DFT results

Calculations on Ti2MoC2 (#12) with r²SCAN yield a molybdenum electric field gradient (Vzz) of -15.8 ×10²¹ V/m², an asymmetry parameter of the electric field gradient at Mo of 0.93, an unsigned quadrupole coupling constant (QCC) of Mo of 8.42 MHz and a highest ν_NQR(Mo) of 2.25 MHz.